Computed values

At the r²SCAN+U+rVV10 level, Na2HgMnBr6 (sodium mercury manganese bromide) (R3) shows a ⟨q_Bader⟩(Na) of 0.87 e, a ⟨q_Bader⟩(Hg) of 0.79 e, a ⟨q_Bader⟩(Mn) of 1.36 e and a ⟨q_Bader⟩(Br) of -0.65 e.
According to r²SCAN, V2Pd2C (vanadium palladium carbide) (R-3m) has a ⟨q_Bader⟩(V) of 1.30 e, a ⟨q_Bader⟩(Pd) of -0.42 e and a ⟨q_Bader⟩(C) of -1.76 e.
According to r²SCAN, D023-ZrGa3 has a ⟨q_Bader⟩(Zr) of 1.27 e and a ⟨q_Bader⟩(Ga) of -0.42 e.
According to r²SCAN, RuIrS4 (ruthenium iridium sulfide) (P21/c) has a ⟨q_Bader⟩(Ru) of 0.72 e, a ⟨q_Bader⟩(Ir) of 0.61 e and a ⟨q_Bader⟩(S) of -0.33 e.
According to r²SCAN+rVV10, C10H10AuCl5N2 (Ibam) has a ⟨q_Bader⟩(N) of -1.37 e, a ⟨q_Bader⟩(H) of 0.23 e, a ⟨q_Bader⟩(Au) of 0.85 e, a ⟨q_Bader⟩(C) of 0.21 e and a ⟨q_Bader⟩(Cl) of -0.49 e.
At the r²SCAN level, HfTiAs2Te2 (Imm2) shows a ⟨q_Bader⟩(Hf) of 1.68 e, a ⟨q_Bader⟩(Ti) of 1.44 e, a ⟨q_Bader⟩(As) of -0.84 e and a ⟨q_Bader⟩(Te) of -0.72 e.
At the r²SCAN+rVV10 level, C16H14S4 (P21/c) shows a ⟨q_Bader⟩(C) of -0.10 e, a ⟨q_Bader⟩(H) of 0.07 e and a ⟨q_Bader⟩(S) of 0.16 e.
According to r²SCAN, intermetallic LaPt2ZnGa (I-4m2) has a ⟨q_Bader⟩(La) of 1.70 e, a ⟨q_Bader⟩(Pt) of -1.30 e, a ⟨q_Bader⟩(Zn) of 0.40 e and a ⟨q_Bader⟩(Ga) of 0.50 e.
According to r²SCAN, ThCr2Si2-type LaPd2As2 has a ⟨q_Bader⟩(La) of 1.62 e, a ⟨q_Bader⟩(Pd) of -0.35 e and a ⟨q_Bader⟩(As) of -0.46 e.
At the r²SCAN level, Mg12AgIn3 (P4/mmm) shows a ⟨q_Bader⟩(Mg) of 1.12 e, a ⟨q_Bader⟩(Ag) of -3.37 e and a ⟨q_Bader⟩(In) of -3.35 e.
According to r²SCAN, Fr2RbGdF6 (francium rubidium gadolinium fluoride) (Fm-3m) has a ⟨q_Bader⟩(Fr) of 0.94 e, a ⟨q_Bader⟩(Rb) of 0.90 e, a ⟨q_Bader⟩(Gd) of 2.29 e and a ⟨q_Bader⟩(F) of -0.84 e.
At the r²SCAN level, KBC9N3F5 (P21/c) shows a ⟨q_Bader⟩(K) of 0.91 e, a ⟨q_Bader⟩(B) of 2.09 e, a ⟨q_Bader⟩(C) of 0.50 e, a ⟨q_Bader⟩(N) of -1.37 e and a ⟨q_Bader⟩(F) of -0.67 e.
At the r²SCAN level, intermetallic Ca2YPt9 (R-3m) shows a ⟨q_Bader⟩(Ca) of 1.42 e, a ⟨q_Bader⟩(Y) of 1.95 e and a ⟨q_Bader⟩(Pt) of -0.53 e.
According to r²SCAN, MnPd4Au4 (I4/mmm) has a ⟨q_Bader⟩(Mn) of 1.09 e, a ⟨q_Bader⟩(Pd) of -0.04 e and a ⟨q_Bader⟩(Au) of -0.23 e.
At the r²SCAN level, intermetallic Dy2Pd2Pb (P4/mbm) shows a ⟨q_Bader⟩(Dy) of 1.58 e, a ⟨q_Bader⟩(Pd) of -1.25 e and a ⟨q_Bader⟩(Pb) of -0.66 e.
At the r²SCAN+rVV10 level, La4GeP2 (Cmcm) shows a ⟨q_Bader⟩(La) of 1.41 e, a ⟨q_Bader⟩(Ge) of -1.97 e and a ⟨q_Bader⟩(P) of -1.85 e.
According to r²SCAN, Tb2Ni12As7 (terbium nickel arsenide) (P-6) has a ⟨q_Bader⟩(Tb) of 1.60 e, a ⟨q_Bader⟩(Ni) of 0.04 e and a ⟨q_Bader⟩(As) of -0.52 e.
At the r²SCAN+U level, Mg2NiO3 (magnesium nickel oxide) (C2/m) shows a ⟨q_Bader⟩(Mg) of 1.75 e, a ⟨q_Bader⟩(Ni) of 1.26 e and a ⟨q_Bader⟩(O) of -1.59 e.
According to r²SCAN, intermetallic Yb2Au (Pnma) has a ⟨q_Bader⟩(Yb) of 1.15 e and a ⟨q_Bader⟩(Au) of -2.30 e.
According to r²SCAN, ScTiTaO6 (scandium titanium tantalum oxide) (P42nm) has a ⟨q_Bader⟩(Sc) of 2.14 e, a ⟨q_Bader⟩(Ti) of 2.39 e, a ⟨q_Bader⟩(Ta) of 3.05 e and a ⟨q_Bader⟩(O) of -1.26 e.
At the r²SCAN level, Sr3Au4In7 (C2/m) shows a ⟨q_Bader⟩(Sr) of 1.40 e, a ⟨q_Bader⟩(Au) of -1.23 e and a ⟨q_Bader⟩(In) of 0.10 e.
According to r²SCAN, Zr2Ir3Pt3 (Pmmm) has a ⟨q_Bader⟩(Zr) of 1.90 e, a ⟨q_Bader⟩(Ir) of -0.59 e and a ⟨q_Bader⟩(Pt) of -0.67 e.
According to r²SCAN, Co8Si (cobalt silicide) (I4/mmm) has a ⟨q_Bader⟩(Co) of 0.00 e and a ⟨q_Bader⟩(Si) of 0.03 e.
At the r²SCAN level, WFePd6 (P4/mmm) shows a ⟨q_Bader⟩(W) of 1.15 e, a ⟨q_Bader⟩(Fe) of 0.75 e and a ⟨q_Bader⟩(Pd) of -0.32 e.
At the r²SCAN level, intermetallic Sr2CaPd4In3 (P-4m2) shows a ⟨q_Bader⟩(Sr) of 1.42 e, a ⟨q_Bader⟩(Ca) of 1.30 e, a ⟨q_Bader⟩(Pd) of -1.08 e and a ⟨q_Bader⟩(In) of 0.06 e.
According to r²SCAN, TiW3 (P4/mmm) has a ⟨q_Bader⟩(Ti) of 1.22 e and a ⟨q_Bader⟩(W) of -0.41 e.
At the r²SCAN level, Pd7As (palladium arsenide) (Fm-3m) shows a ⟨q_Bader⟩(Pd) of -0.03 e and a ⟨q_Bader⟩(As) of 0.23 e.
At the r²SCAN level, Mg3PdIn2 (Cmmm) shows a ⟨q_Bader⟩(Mg) of 1.53 e, a ⟨q_Bader⟩(Pd) of -2.26 e and a ⟨q_Bader⟩(In) of -1.17 e.
According to r²SCAN, Lu5Co4Si14 (lutetium cobalt silicide) (P21/c) has a ⟨q_Bader⟩(Lu) of 1.60 e, a ⟨q_Bader⟩(Co) of -0.75 e and a ⟨q_Bader⟩(Si) of -0.36 e.
According to r²SCAN, YRh4B (yttrium rhodium boride) (P6/mmm) has a ⟨q_Bader⟩(Y) of 1.83 e, a ⟨q_Bader⟩(Rh) of -0.46 e and a ⟨q_Bader⟩(B) of 0.02 e.
At the r²SCAN level, ZnMn2S4 (zinc manganese sulfide) (Fd-3m) shows a ⟨q_Bader⟩(Zn) of 0.96 e, a ⟨q_Bader⟩(Mn) of 1.36 e and a ⟨q_Bader⟩(S) of -0.92 e.
According to r²SCAN, Rb2TiO3 (rubidium titanium oxide) (Cmce) has a ⟨q_Bader⟩(Rb) of 0.85 e, a ⟨q_Bader⟩(Ti) of 2.17 e and a ⟨q_Bader⟩(O) of -1.29 e.